Relaxed structures from a DFT study of an O vacancy near the interface of Al2O3 on In-terminated InAs(001)

They can include metastable forms and reference structures, such as a clean host or a free molecule. Learned potentials proposed many of the starting structures, and made any amorphous part.

A periodic cell (Al124As80H4In96O207, charge +2), relaxed in HSE06:
511
Lattice="12.2171 12.2171 0 -12.2171 12.2171 0 -0.1269 -0.2775 28.9809" pbc="T T T"
O -2.158 9.828 0.007
In 3.329 17.632 0.009
O -2.066 22.153 0.007
In 3.383 5.324 0.15
In 6.305 8.745 0.322
In -9.578 12.294 0.346
In 2.727 12.267 0.281
In -6 14.835 0.443
In -3.289 6.115 0.54
In -5.942 8.706 0.474
In -3.21 18.32 0.489
In -0.283 21.172 0.527
In -3.075 11.674 0.582
In 9.263 11.778 0.589
In 6.128 15.122 0.609
In -0.367 9.069 0.797
As 1.421 4.115 1.483
As 1.461 16.403 1.494
As 4.534 7.285 1.615
As -1.46 13.402 1.743
As 4.455 19.487 1.652
As 1.534 10.508 1.849
As 1.434 22.721 1.816
As 7.413 10.528 1.911
As -7.785 13.545 1.855
As 10.736 13.515 1.872
As 4.397 13.601 1.853
As -4.586 16.538 1.86
As -4.805 10.451 2.047
As 7.56 16.74 2.065
As -1.602 19.562 2.095
As -1.595 7.284 2.159
In 3.005 21.118 3.221
In 2.925 2.93 3.339
In 0.128 5.695 3.308
In 3.092 8.863 3.255
In -2.996 14.994 3.285
In 2.903 15.144 3.348
In 9.165 15.096 3.342
In 0.066 17.964 3.263
In -6.201 18.083 3.319
In 0.028 12.012 3.43
In 5.94 12.074 3.398
In -3.19 21.212 3.384
In 0.01 24.244 3.444
In -3.151 8.946 3.502
In -6.294 12.034 3.482
In 5.944 18.211 3.465
As 1.534 7.378 4.806
As -4.627 13.559 4.841
As 7.567 13.579 4.843
As -1.515 16.522 4.84
As 1.499 19.599 4.798
As -1.506 4.339 4.895
As -7.776 10.413 4.894
As 4.495 10.439 4.865
As -1.567 10.507 4.914
As -10.709 13.578 4.927
As 1.482 13.582 4.928
As -7.732 16.612 4.879
As 4.439 16.621 4.916
As -4.691 19.626 4.861
As -1.607 22.721 4.886
As -4.703 7.458 4.987
In -3.105 18.092 6.318
In -0.068 21.129 6.343
In -3.096 5.886 6.377
In -0.034 8.904 6.363
In 6.049 8.95 6.416
In -9.229 12.004 6.431
In -3.133 12.03 6.42
In 2.998 11.997 6.4
In 9.073 12.038 6.404
In -6.168 15.077 6.383
In 6.032 15.089 6.39
In -0.053 2.83 6.47
In 3.008 5.93 6.452
In -6.192 9.004 6.487
In -0.074 15.048 6.466
In 2.966 18.163 6.464
As -1.593 7.419 7.912
As 1.447 10.484 7.894
As 7.547 10.513 7.94
As -7.682 13.544 7.925
As 4.519 13.542 7.918
As -4.642 16.613 7.895
As 7.564 16.616 7.913
As -1.612 19.616 7.884
As 1.424 22.696 7.895
As 1.457 4.395 7.958
As 4.546 7.446 7.967
As -4.658 10.54 7.98
As -1.633 13.555 7.963
As 10.584 13.557 7.955
As 1.435 16.605 7.96
As 4.524 19.668 7.979
In -3.121 8.958 9.447
In 3.027 9.033 9.429
In -0.089 12.004 9.434
In -3.132 21.165 9.422
In 3.016 21.259 9.436
In -0.098 24.222 9.434
In -0.115 5.882 9.483
In -6.167 12.078 9.527
In 6.04 12.06 9.499
In -9.225 15.072 9.451
In -3.157 15.105 9.476
In 2.982 15.068 9.452
In 9.067 15.111 9.474
In -6.156 18.105 9.486
In -0.138 18.089 9.473
In 6.056 18.123 9.493
As 1.483 19.653 10.831
As 1.488 7.455 10.854
As -1.611 22.702 10.948
As 1.41 1.354 10.961
As -4.638 7.448 11.007
As -1.598 10.495 10.964
As -7.737 10.582 11.024
As 4.474 10.576 11.021
As 1.403 13.566 10.97
As 7.541 13.634 11.029
As -7.704 16.568 10.999
As 4.51 16.571 10.989
As -4.636 19.649 10.995
As -1.648 4.375 11.067
As -4.66 13.633 11.056
As -1.649 16.573 11.068
In 2.938 5.931 12.415
In 0.026 8.974 12.386
In 2.937 18.146 12.405
In 0.021 21.169 12.351
In -6.196 8.995 12.493
In 6.006 8.967 12.469
In -3.104 12.05 12.491
In 9.101 12.06 12.455
In -9.26 12.159 12.548
In -0.111 2.807 12.566
In -3.113 5.98 12.612
In 2.943 12.145 12.551
In -0.122 15.007 12.587
In -6.216 15.106 12.639
In 6.013 15.128 12.629
In -3.116 18.174 12.601
As -1.399 7.49 13.939
As 4.359 7.507 13.92
As 7.489 10.602 13.903
As -1.396 19.683 13.906
As 4.351 19.736 13.904
As 1.416 22.75 13.946
As 1.388 4.457 14.003
As -4.724 10.621 13.956
As 1.394 10.564 14.01
As 1.396 16.663 13.994
As -1.55 13.402 14.205
As 10.66 13.416 14.156
As -7.783 13.606 14.209
As 4.417 13.636 14.175
As -4.757 16.728 14.176
As 7.456 16.76 14.187
In 9.224 9.144 15.16
In -2.973 9.175 15.221
In -3.466 14.764 15.346
In 8.783 14.799 15.325
In 3.15 3.294 15.518
In 3.155 15.528 15.531
In -0.014 5.981 15.619
In 5.735 5.998 15.598
In 2.916 9.145 15.56
In -9.29 9.155 15.553
In 5.879 11.909 15.583
In -0.014 18.183 15.598
In 5.717 18.27 15.61
In -6.344 11.886 15.702
H -3.887 19.891 15.69
In -0.196 23.858 15.682
H -3.861 7.681 15.76
In -0.164 11.686 15.82
O 7.216 13.546 15.909
O -5.046 13.555 15.997
O -7.501 10.112 16.136
O 4.685 10.139 16.166
O -1.169 9.906 16.342
O -1.214 22.112 16.253
O 3.988 5.034 16.464
O 3.99 17.266 16.473
O 6.399 7.582 16.813
O -5.836 7.61 16.865
O -1.216 5.221 16.994
O 1.392 6.809 17.039
O -1.209 17.4 16.971
O 1.398 19.019 16.992
O 3.774 7.723 17.196
Al -7.057 8.802 17.239
Al 5.177 8.764 17.173
O -3.952 9.844 17.242
O 8.326 9.819 17.237
O -11.082 12.338 17.193
O 3.766 19.959 17.19
O 2.314 2.692 17.334
O 1.328 12.32 17.281
O -3.311 14.898 17.392
O 2.338 14.912 17.355
O 8.854 14.893 17.385
Al 3.033 6.119 17.539
Al 3.026 18.355 17.537
O 1.737 21.906 17.489
Al -4.263 8.088 17.577
Al 7.951 8.069 17.561
O 1.782 9.676 17.588
O -2.458 7.793 17.741
Al 7.228 13.632 17.678
O -2.471 19.974 17.675
O -0.831 1.829 17.78
O 5.895 12.397 17.761
Al -5.007 13.608 17.766
O -0.781 13.888 17.76
O -4.038 17.585 17.777
Al 0.854 1.731 17.887
O -4.014 5.395 17.879
Al -2.383 6.023 17.92
Al -1.443 9.229 17.946
O -6.263 12.336 17.91
Al 0.912 13.92 17.937
Al -2.406 18.211 17.853
Al -1.486 21.446 17.86
Al 1.34 8.128 18.236
Al 1.329 20.36 18.166
Al -10.398 11.218 18.378
O -3.611 12.705 18.441
O 8.574 12.691 18.415
Al -4.047 3.809 18.547
Al -3.581 10.979 18.512
Al 8.688 10.971 18.495
Al 1.903 11.175 18.495
Al -4.037 16.032 18.526
O 5.745 9.631 18.551
O -6.614 9.678 18.66
Al -2.277 13.989 18.684
Al 9.91 13.987 18.695
O -5.552 15.069 18.706
O 6.654 15.054 18.659
O -1.817 10.726 18.806
O 10.446 10.736 18.764
Al 5.19 11.259 18.826
O 2.571 4.979 18.941
O 2.576 17.215 18.942
O -0.23 20.743 18.946
Al 2.829 3.224 18.969
Al -7.173 11.318 18.995
O -8.85 11.574 18.958
Al 2.852 15.473 18.976
O -0.195 8.551 19.074
O 7.469 7.744 19.265
O -4.749 7.795 19.279
O 3.491 11.3 19.264
O 5.528 17.435 19.389
O -6.735 17.454 19.383
O 2.365 19.694 19.412
O 1.499 2.173 19.549
O 2.391 7.451 19.456
O 1.524 14.428 19.587
O -2.295 18.135 19.61
O -2.206 5.955 19.669
O -3.081 3.048 19.834
O -3.058 15.295 19.814
Al -5.834 6.572 19.927
Al 6.332 6.583 19.95
O -4.196 10.234 19.933
O 8.11 10.192 19.913
O -11.473 11.609 19.86
O 0.754 11.642 19.868
Al 5.736 15.827 19.973
Al -6.514 15.852 19.993
Al 6.611 9.207 20.15
Al -1.069 11.593 20.14
Al 11.16 11.568 20.149
O -8.095 14.988 20.113
O 4.148 14.99 20.093
Al -5.67 9.214 20.192
O -1.636 13.229 20.296
O 10.565 13.204 20.294
Al 1.918 18.046 20.435
O 0.177 18.473 20.384
Al 1.974 5.798 20.469
O 0.239 6.31 20.54
O -6.951 7.879 20.46
O 5.261 7.943 20.473
O -0.748 15.675 20.505
O -0.767 3.463 20.552
Al 3.551 8 20.649
O 5.718 11.011 20.567
Al -1.119 17.325 20.594
Al -0.584 20.133 20.611
Al 3.554 20.224 20.6
Al -1.052 5.131 20.663
Al -0.562 7.965 20.763
O -6.687 10.983 20.756
Al 0.757 2.839 20.981
Al 0.775 15.11 21.019
Al -3.152 18.842 21.024
Al -3.097 6.632 21.074
O -2.322 8.206 21.132
O -2.327 20.393 21.066
Al 4.047 11.023 21.242
O -4.739 6.124 21.278
O -9.198 9.546 21.271
O 3.008 9.548 21.324
Al -2.196 14.687 21.34
O -4.795 18.341 21.287
Al -2.203 2.431 21.356
O 1.723 4.231 21.45
Al -3.347 9.838 21.45
Al 8.901 9.786 21.445
Al -10.72 12.257 21.379
Al 1.422 12.31 21.419
O -1.659 10.628 21.517
O 10.57 10.592 21.525
O 6.573 15.877 21.509
O 1.695 16.52 21.503
O 3.148 6.568 21.599
O 3.154 12.565 21.562
O -5.763 15.933 21.574
O 3.1 18.803 21.55
O -8.985 12.5 21.67
Al 4.131 14.105 21.722
O -6.44 13.525 21.833
O 5.788 13.465 21.78
Al -8.107 14.122 21.751
O 7.351 8.819 21.905
Al -8.149 10.862 21.881
O -4.865 8.876 21.958
O -2.118 17.706 22.007
O 0.344 20.574 21.984
O 0.76 1.479 22.083
O -2.079 5.477 22.064
O 0.731 13.75 22.121
O 0.273 8.391 22.245
O -4.038 11.325 22.236
Al -5.693 11.953 22.243
O 8.16 11.195 22.322
Al 6.463 11.857 22.276
O 8.703 13.897 22.318
O -3.536 13.986 22.274
O 0.787 11.018 22.384
O 0.823 23.24 22.418
Al 1.687 21.672 22.53
Al 1.736 9.454 22.634
Al -5.222 5.135 22.681
Al 7.054 14.592 22.688
Al -5.181 14.663 22.739
Al -5.319 17.401 22.718
O 4.968 11.034 22.843
O 3.52 15.204 22.95
O -1.266 3.036 23.024
O -8.731 15.277 22.99
O -1.273 15.347 22.987
Al 4.032 18.707 23.021
Al -0.833 10.967 23.07
O 5.255 17.433 23.067
Al -0.798 23.04 23.087
O 5.175 5.366 23.167
Al 3.81 6.686 23.238
O -6.91 11.082 23.164
Al 1.872 4.296 23.309
O -7.345 7.949 23.333
Al 1.736 16.709 23.343
O 0.457 5.439 23.418
Al -5.626 8.181 23.403
Al 6.651 8.153 23.385
Al 8.917 12.431 23.404
Al -3.298 12.514 23.362
O -1.436 12.629 23.426
O 0.359 17.826 23.419
O -4.187 3.956 23.501
O 10.822 12.486 23.472
O -4.251 16.202 23.51
Al -1.32 4.894 23.61
O 2.173 7.966 23.642
O -9.277 10.51 23.64
Al -1.383 17.209 23.595
Al -0.174 1.708 23.668
O 4.916 7.977 23.684
Al -0.216 14.031 23.676
Al 0.395 7.229 23.783
O 7.104 12.752 23.806
O -5.052 12.918 23.827
Al 0.196 19.67 23.814
O 1.894 20.485 23.787
O -4.893 6.603 23.923
O -4.852 18.809 23.924
O 2.529 10.377 23.956
Al 4.65 16.031 23.987
Al -7.623 16.168 24.063
O 2.951 17.816 24.134
O -1.349 6.738 24.239
O 5.983 14.905 24.193
O -0.651 21.685 24.187
O 1.069 3.056 24.301
O 2.949 5.47 24.269
Al 4.015 11.225 24.276
O -6.297 15 24.285
O 1.036 15.374 24.314
O -1.534 18.964 24.273
O -0.971 9.918 24.42
Al -8.004 11.369 24.456
O -3.276 11.287 24.778
O 6.776 9.107 24.896
O 8.978 11.384 24.931
O -5.583 9.131 24.97
O 4.364 12.758 25.026
Al 2.633 21.44 25.097
Al -3.853 3.643 25.165
Al 2.43 9.057 25.224
O -7.773 12.928 25.159
Al -3.868 15.903 25.156
O 0.539 0.904 25.31
O -2.172 4.354 25.293
O 0.472 13.155 25.322
Al 6.371 13.447 25.294
Al -5.876 13.519 25.307
O -2.179 16.475 25.295
Al 7.542 10.519 25.535
Al -4.701 10.572 25.538
O 0.761 7.82 25.605
O 4.327 10.096 25.588
Al -4.988 6.336 25.699
Al 5.147 8.448 25.745
Al -2.105 10.297 25.728
O 4.47 16.674 25.652
Al -4.95 18.599 25.709
O 0.546 19.849 25.691
O 4.437 4.417 25.811
O -7.97 10.193 25.759
Al 3.638 18.276 25.827
Al 1.274 2.443 25.929
Al -1.847 6.887 25.868
O -4.112 14.274 25.877
O 8.133 14.252 25.874
Al 1.272 14.679 25.912
O 3.504 20.083 25.86
Al -0.212 21.506 25.906
Al 3.66 6.027 25.981
O 3.44 7.803 25.963
Al -7.032 8.502 26.044
Al -1.788 19.091 25.978
O 1.453 22.428 26.051
O 5.626 6.771 26.218
O 6.473 11.745 26.22
O -5.767 11.777 26.239
O -4.964 16.836 26.236
O 7.22 16.807 26.188
O -6.574 6.804 26.273
O 1.497 10.249 26.344
O -3.524 7.044 26.378
O -3.501 19.285 26.415
Al 9.734 11.229 26.521
Al -11.554 11.787 26.467
Al 0.595 11.833 26.526
O -0.821 23.11 26.512
O -1.63 8.526 26.562
Al 4.029 13.463 26.597
Al 0.05 9.22 26.659
O 5.573 14.319 26.741
O 2.724 14.493 26.75
O -3.646 9.976 26.791
O -0.867 10.915 26.848
Al -8.154 13.573 26.751
O -9.511 14.531 26.833
Al 5.647 16.094 26.78
Al -1.311 4.166 26.863
O -0.678 5.869 26.884
O 8.489 10.006 26.931
Al -6.52 16.18 26.879
Al -1.317 16.291 26.858
O -0.724 17.955 26.941
O -1.489 20.61 26.867
O 0.173 3.232 27.036
Al 5.116 10.883 26.968
O -6.542 14.364 26.965
Al 0.885 6.737 27.075
Al -7.084 10.96 27.112
O 0.202 15.43 27.073
O 2.421 17.935 27.107
Al 0.851 18.854 27.128
O 2.389 5.807 27.291
O 5.574 9.293 27.518
Al -3.526 14.049 27.486
Al 8.707 14.02 27.568
Al -3.176 8.538 27.683
O -6.637 9.364 27.661
O 4.023 12.03 27.701
O 9.534 12.467 27.698
Al -3.089 20.789 27.717
O -2.179 2.948 27.828
O -8.171 12.119 27.809
O -2.126 14.955 27.789
O -11.281 12.589 28.046
H -2.777 17.221 28.048
H -2.71 5.217 28.076
O 0.548 8.165 28.078
O 0.986 12.643 28.085
O 5.05 16.405 28.418
O -7.114 16.396 28.527
O 0.944 19.757 28.57
O -4.357 13.172 28.684
In -0.322 2.064 28.776
O -4.282 7.637 28.787
O 7.575 13.851 28.841
O -4.193 19.869 28.83
In -0.078 14.345 28.886

A periodic cell (Al124As80H4In96O207, charge +1, net moment 1 μB), relaxed in HSE06:
511
Lattice="12.2171 12.2171 0 -12.2171 12.2171 0 -0.1269 -0.2775 28.9809" pbc="T T T"
O -2.138 9.739 0
In 3.33 17.692 0.019
In 3.356 5.393 0.097
In -2.947 11.712 0.108
In -9.553 12.352 0.339
In 2.726 12.355 0.306
In 6.365 8.714 0.46
In -6.076 15.117 0.54
In -3.213 18.317 0.548
In -0.25 21.167 0.492
In -3.354 6.107 0.55
In -5.935 8.82 0.553
In 9.317 11.752 0.65
In -0.311 9.079 0.71
In 6.149 15.22 0.67
As 1.422 4.174 1.479
As 1.457 16.419 1.461
As 4.5 7.311 1.651
As -1.51 13.412 1.708
As 4.464 19.54 1.667
As 1.524 10.556 1.833
As 1.448 22.751 1.785
As -4.669 10.655 1.877
As 10.764 13.528 1.895
As -7.811 13.652 1.855
As 4.411 13.66 1.874
As 7.448 10.551 1.98
As -4.642 16.705 2.025
As -1.585 7.308 2.08
As -1.567 19.596 2.097
As 7.547 16.784 2.179
In 3.007 21.159 3.222
In 0.088 5.742 3.304
In 3.058 8.917 3.261
In -3.013 15.037 3.255
In 2.885 15.197 3.346
In 0.092 17.982 3.254
In 2.902 2.966 3.358
In 5.974 5.972 3.445
In -3.149 9.042 3.36
In -6.248 12.086 3.374
In -0.008 12.07 3.403
In 5.932 12.106 3.419
In 9.17 15.098 3.363
In -3.144 21.221 3.428
In 0.032 24.247 3.45
In 5.911 18.274 3.517
As 1.517 7.407 4.808
As -7.731 10.473 4.836
As -4.63 13.595 4.824
As -1.51 16.553 4.826
As 1.51 19.628 4.801
As -1.508 4.361 4.903
As 4.45 4.427 4.923
As -4.669 7.55 4.93
As -1.576 10.53 4.881
As 4.484 10.469 4.878
As -10.717 13.604 4.94
As 1.475 13.612 4.916
As 7.568 13.592 4.867
As 4.42 16.652 4.94
As -4.682 19.704 4.931
As -1.579 22.745 4.916
In -3.109 5.942 6.342
In -0.054 8.94 6.35
In -3.089 18.111 6.32
In -9.197 12.024 6.4
In 2.984 12.037 6.397
In -3.136 12.057 6.391
In 9.08 12.053 6.417
In -6.163 15.1 6.379
In 6.029 15.119 6.393
In -0.049 21.141 6.359
In -0.059 2.85 6.48
In 2.981 5.966 6.474
In -6.18 9.049 6.453
In 6.045 9.014 6.456
In -0.076 15.082 6.453
In 2.958 18.197 6.483
As -1.599 7.442 7.905
As 1.442 10.508 7.887
As -7.676 13.561 7.921
As -1.633 13.578 7.947
As 4.52 13.565 7.92
As -4.636 16.637 7.892
As 7.571 16.653 7.896
As -1.601 19.634 7.897
As 1.455 22.719 7.883
As 1.448 4.411 7.972
As 4.543 7.475 7.974
As 7.558 10.55 7.973
As -4.655 10.57 7.971
As 10.588 13.573 7.966
As 1.43 16.627 7.968
As 4.545 19.703 7.966
In -3.129 8.978 9.438
In -9.19 9.057 9.433
In 3.023 9.06 9.426
In -0.091 12.029 9.421
In -9.222 15.081 9.448
In 2.981 15.09 9.449
In -3.123 21.176 9.431
In -0.081 24.23 9.425
In -0.132 5.896 9.478
In -6.167 12.094 9.525
In 6.039 12.09 9.51
In -3.152 15.124 9.466
In 9.06 15.134 9.463
In -6.148 18.128 9.48
In -0.135 18.105 9.489
In 6.057 18.142 9.486
As 1.49 7.461 10.834
As 1.498 19.665 10.841
As -1.604 10.521 10.948
As -1.597 22.715 10.946
As -4.634 7.456 11.005
As -7.731 10.591 11.026
As 4.48 10.593 11.021
As -10.798 13.572 10.962
As 1.413 13.578 10.966
As -4.661 13.656 11.047
As 7.55 13.652 11.031
As -7.684 16.569 10.984
As 4.521 16.577 10.989
As -4.63 19.664 11.002
As -1.649 4.377 11.065
As -1.65 16.586 11.076
In 0.021 8.985 12.345
In 2.954 5.933 12.378
In 2.951 18.148 12.41
In 0.022 21.177 12.356
In -6.195 8.997 12.491
In 6.022 8.994 12.474
In -3.109 12.074 12.475
In 9.106 12.065 12.454
In -0.118 2.797 12.561
In -3.116 5.973 12.608
In -9.253 12.163 12.553
In 2.963 12.168 12.552
In -0.114 15.016 12.577
In -6.206 15.118 12.648
In 6.01 15.119 12.636
In -3.119 18.184 12.613
As -1.396 7.498 13.897
As 4.363 7.511 13.888
As -4.726 10.638 13.935
As 7.489 10.633 13.922
As -1.395 19.692 13.917
As 4.381 19.717 13.917
As 1.426 4.433 13.96
As 1.411 10.553 13.96
As 1.418 16.646 13.995
As 1.419 22.753 13.954
As -1.562 13.424 14.188
As 10.651 13.416 14.166
As -7.766 13.601 14.214
As 4.455 13.603 14.21
As -4.764 16.746 14.199
As 7.463 16.737 14.188
In -3.003 9.149 15.175
In 9.208 9.149 15.166
In -3.458 14.787 15.363
In 8.76 14.773 15.355
In 3.162 3.286 15.518
In 0.006 5.96 15.529
In -9.279 9.138 15.535
In 2.927 9.142 15.526
In 3.176 15.499 15.534
In 5.697 6.02 15.603
In -0.012 18.156 15.58
In 5.74 18.229 15.627
H -3.956 7.693 15.669
In -0.195 11.651 15.715
In -6.328 11.873 15.706
In 5.886 11.867 15.7
H -3.933 19.907 15.686
In -0.203 23.857 15.688
O -5.021 13.539 15.995
O 7.19 13.528 15.996
O -7.485 10.081 16.128
O 4.722 10.089 16.117
O -1.215 9.903 16.281
O -1.231 22.116 16.269
O 3.981 5.023 16.481
O 4.013 17.232 16.491
O -1.311 5.153 16.768
O -5.835 7.553 16.922
O 6.373 7.56 16.871
O -1.276 17.398 16.902
O 1.37 6.738 17.004
O 1.4 18.94 17.003
O 3.751 7.712 17.133
Al -7.058 8.764 17.229
Al 5.152 8.763 17.206
O -3.927 9.82 17.247
O 8.267 9.823 17.25
O -11.065 12.29 17.2
O 1.151 12.305 17.238
O 3.763 19.925 17.177
O 2.352 2.627 17.328
O 2.386 14.847 17.357
O -3.31 14.89 17.411
O 8.904 14.87 17.4
O 1.731 9.643 17.496
O 1.732 21.85 17.482
Al 3.015 6.108 17.56
O -2.471 7.749 17.62
Al -4.266 8.081 17.588
Al 7.933 8.078 17.571
Al 3.037 18.31 17.562
O -2.491 19.972 17.662
O -0.785 1.797 17.782
O -4.052 5.34 17.809
Al -2.416 5.969 17.751
Al -4.962 13.583 17.762
Al 7.244 13.57 17.764
O -0.76 14.058 17.801
Al 0.895 1.683 17.905
Al -1.47 9.206 17.876
O -6.212 12.296 17.914
O 5.99 12.289 17.92
Al 0.919 13.923 17.942
O -4.045 17.578 17.88
Al -2.414 18.208 17.854
Al -1.473 21.417 17.864
Al 1.328 8.091 18.158
Al 1.342 20.296 18.151
Al -10.379 11.161 18.371
Al 1.835 11.163 18.396
O -3.561 12.692 18.437
O 8.638 12.672 18.444
Al -4.017 3.779 18.545
Al 8.651 10.947 18.524
Al -3.559 10.967 18.509
O -6.542 9.635 18.623
O 5.649 9.62 18.614
Al -4.017 16.002 18.57
Al -2.242 13.995 18.703
Al 9.957 13.969 18.696
O -5.511 15.017 18.723
O 6.705 15.011 18.721
O -1.798 10.686 18.799
O 10.414 10.666 18.801
O 2.579 4.901 18.938
O -8.812 11.503 18.901
O 3.4 11.498 18.94
O -0.221 20.672 18.93
Al 2.885 3.157 18.951
O -0.212 8.495 18.97
Al 5.075 11.244 18.978
Al -7.135 11.262 18.978
Al 2.932 15.38 18.976
O 2.62 17.124 18.962
O 2.419 7.376 19.341
O -4.662 7.717 19.315
O 7.492 7.749 19.282
O -6.712 17.385 19.393
O 5.532 17.358 19.443
O 2.396 19.608 19.376
O -2.188 5.92 19.49
O 1.551 2.137 19.57
O 1.591 14.373 19.608
O -2.203 18.152 19.605
O -3.036 3.04 19.837
O -2.993 15.298 19.847
Al -5.847 6.53 19.91
Al 6.382 6.522 19.901
O -4.19 10.217 19.919
O -11.453 11.561 19.857
O 0.766 11.555 19.893
O 8.026 10.219 19.956
Al -6.474 15.788 20
Al 5.8 15.769 20.049
Al -1.047 11.548 20.144
Al 11.173 11.529 20.145
O -8.037 14.9 20.074
O 4.226 14.882 20.099
Al -5.661 9.197 20.202
Al 6.552 9.162 20.182
O -1.605 13.19 20.297
O 10.6 13.173 20.296
Al 1.934 5.734 20.417
O 0.225 6.246 20.4
O 5.258 7.827 20.406
O -6.945 7.85 20.387
Al 1.963 17.956 20.444
O 0.23 18.399 20.404
O -0.711 3.431 20.494
O -0.663 15.62 20.541
Al -1.085 5.087 20.551
Al -0.598 7.879 20.631
Al 3.553 7.926 20.576
Al -1.082 17.259 20.589
Al -0.579 20.052 20.586
Al 3.563 20.168 20.575
O 5.531 10.815 20.749
O -6.681 10.878 20.744
Al -3.157 6.656 20.825
Al 0.797 2.815 21.001
O -2.342 8.205 20.97
Al -3.12 18.801 21.015
Al 0.861 15.045 21.061
O -2.321 20.361 21.057
O -4.749 6.097 21.242
O -9.21 9.479 21.241
Al -2.151 2.414 21.343
O 2.95 9.435 21.261
O -4.761 18.305 21.274
Al 8.914 9.735 21.432
Al -3.319 9.8 21.418
Al -10.701 12.216 21.383
Al 1.518 12.188 21.421
Al -2.125 14.639 21.364
O 1.691 4.242 21.52
O 3.062 6.536 21.542
O 10.593 10.549 21.514
O -1.63 10.591 21.529
O -5.652 15.868 21.541
O 3.134 18.749 21.529
O 3.274 12.338 21.632
O -8.95 12.392 21.612
O 6.702 15.806 21.577
O 1.772 16.461 21.585
O 5.905 13.318 21.677
Al 4.217 13.897 21.656
Al -8.03 13.976 21.683
O -6.34 13.439 21.766
O -2.125 5.544 21.871
O 7.35 8.805 21.935
O -4.862 8.861 21.942
Al 4.071 10.692 21.897
Al -8.131 10.76 21.89
O -2.096 17.652 21.991
O 0.327 20.534 21.962
O 0.778 1.44 22.087
O 0.203 8.324 22.108
O 0.829 13.651 22.125
O -3.988 11.279 22.23
Al 6.587 11.743 22.229
O 8.261 11.168 22.341
Al -5.643 11.884 22.254
O -3.462 13.928 22.298
O 8.757 13.893 22.331
O 0.837 23.199 22.426
Al 1.643 9.378 22.549
O 0.823 10.966 22.48
Al 1.679 21.622 22.493
Al 7.071 14.397 22.607
Al -5.104 5.156 22.698
Al -5.104 14.6 22.706
Al -5.248 17.342 22.705
O -1.287 3.01 22.948
O -8.597 15.043 22.926
O 3.826 14.969 22.945
Al 3.982 6.44 23.02
O -1.2 15.28 22.995
O 5.331 17.397 23.025
Al 4.094 18.653 22.981
O 5.202 5.184 23.076
Al -0.829 10.889 23.095
O 5.348 10.928 23.145
Al -0.792 23.007 23.077
O -7.357 7.946 23.231
O 4.834 7.911 23.234
O -6.871 11.021 23.155
Al 1.544 4.505 23.319
O 0.158 5.536 23.394
Al 6.557 8.122 23.374
Al -5.648 8.206 23.398
Al 8.975 12.417 23.429
Al -3.259 12.453 23.384
Al 1.69 16.784 23.393
O 0.315 17.842 23.437
O -3.752 4.34 23.529
Al -1.778 4.911 23.548
O 10.841 12.453 23.486
O -1.392 12.554 23.471
O -4.147 16.187 23.488
Al -0.182 1.723 23.645
O 2.995 10.422 23.611
O -9.228 10.47 23.597
Al -1.417 17.182 23.612
Al -0.14 13.96 23.671
Al 0.093 7.303 23.79
O 1.807 8.243 23.849
O -5.013 12.845 23.841
O 7.161 12.789 23.783
Al 0.133 19.699 23.799
O 1.833 20.502 23.805
O -4.947 6.653 23.941
Al 4.823 15.961 23.937
O -4.933 18.786 23.945
Al -7.581 15.973 23.967
O 2.795 5.572 24.092
O 2.978 17.83 24.106
O -1.704 6.731 24.21
O -6.172 14.968 24.242
O 6.366 15.057 24.191
O -0.685 21.643 24.178
O 1.041 3.119 24.274
O 1.133 15.361 24.298
O -1.584 18.955 24.265
O -0.969 9.766 24.41
Al 4.279 11.305 24.434
Al -7.972 11.355 24.434
O -3.259 11.181 24.767
O 6.621 9.05 24.946
O 8.95 11.341 24.939
O -5.624 9.13 24.993
O 4.5 12.886 25.047
Al -3.892 3.63 25.132
Al -9.577 9.242 25.066
Al 2.704 9.198 25.062
O -7.748 12.911 25.114
Al -3.85 15.854 25.155
O 0.545 0.938 25.278
O 0.573 13.124 25.275
Al -5.818 13.52 25.327
Al 6.512 13.476 25.33
O -2.151 16.439 25.279
O -2.172 4.224 25.373
Al 7.521 10.442 25.509
O 4.415 4.54 25.631
O 0.393 7.496 25.614
Al -4.71 10.559 25.564
O 4.521 16.633 25.579
Al -5.001 6.353 25.7
O 4.265 10.126 25.748
Al -2.115 10.206 25.746
Al -4.862 18.606 25.748
O 0.472 19.815 25.686
Al 3.342 5.974 25.785
O 3.562 7.756 25.802
O -7.987 10.212 25.766
Al 3.699 18.272 25.793
O 3.497 20.092 25.821
Al 1.266 2.48 25.893
Al -1.882 6.865 25.91
O -4.071 14.235 25.898
O 8.196 14.23 25.907
Al 1.34 14.661 25.9
Al -0.212 21.525 25.899
Al -1.684 19.111 25.992
O 1.435 22.442 26.012
Al 5.232 8.418 26.131
Al -7.057 8.511 26.091
O 1.51 10.18 26.053
O 6.478 11.702 26.2
O -4.955 16.829 26.178
O 7.221 16.826 26.167
O -6.624 6.781 26.261
O -5.75 11.784 26.275
Al -11.564 11.818 26.439
O -3.398 19.27 26.441
O 5.877 6.858 26.505
O -3.57 7.038 26.454
Al 0.064 9.122 26.455
Al 9.697 11.184 26.546
Al 0.636 11.778 26.457
O -0.839 23.145 26.469
O -1.69 8.524 26.564
Al 4.118 13.549 26.633
Al -8.146 13.605 26.684
O 5.667 14.378 26.727
O -9.49 14.588 26.74
O -3.681 9.962 26.842
O -0.802 10.841 26.773
O -6.599 14.46 26.803
O 2.776 14.522 26.774
Al 5.669 16.15 26.791
Al -6.567 16.263 26.767
Al -1.283 16.256 26.832
Al -1.34 4.085 26.902
O 8.464 9.926 26.899
O -1.444 20.636 26.91
O 0.199 3.246 27.044
O 0.229 15.381 27.034
O -0.687 17.918 26.953
O -0.882 5.811 27.091
Al 0.698 6.641 27.122
Al 5.154 10.94 27.095
Al -7.099 10.988 27.119
O 2.469 17.933 27.071
Al 0.891 18.831 27.112
O 2.254 5.782 27.199
Al -3.536 14.038 27.564
Al 8.726 14.009 27.626
Al -3.214 8.49 27.711
O -6.681 9.382 27.685
O 5.54 9.359 27.699
O 4.081 12.127 27.744
O 9.442 12.402 27.731
Al -3.071 20.749 27.724
O -8.18 12.171 27.781
O -2.104 14.972 27.789
O -2.119 2.87 27.928
O 0.59 8.187 27.983
O -11.265 12.611 28.019
O 1.016 12.596 28.015
H -3.074 5.01 28.089
H -2.799 17.214 28.115
O 5.05 16.449 28.415
O -7.178 16.478 28.418
O 0.99 19.737 28.553
In -0.243 2.09 28.822
O -4.34 7.644 28.839
O -4.641 13.726 28.804
In -0.134 14.305 28.843
O 7.553 13.923 28.863
O -4.165 19.876 28.867
O -2.174 21.885 28.972
